1. MgNiP2O7 in C2: r2SCAN+U electrons per atom (filled shells, Ni 3d) 8.2, band centre from the valence band top (filled shells, Ni 3d) -2.14 eV, electrons per atom (filled shells, P 3p) 1.1, band centre from the valence band top (filled shells, P 3p) -5.69 eV, electrons per atom (filled shells, O 2p) 5.1, band centre from the valence band top (filled shells, O 2p) -3.12 eV
2. Au2InGaSe4 in I-4: r2SCAN+rVV10 electrons per atom (filled shells, Au 5d) 9.7, band centre from the Fermi level (filled shells, Au 5d) -3.42 eV, electrons per atom (filled shells, In 5s) 1.1, band centre from the Fermi level (filled shells, In 5s) -6.62 eV, electrons per atom (filled shells, In 5p) 1.5, electrons per atom (filled shells, Ga 4s) 1.1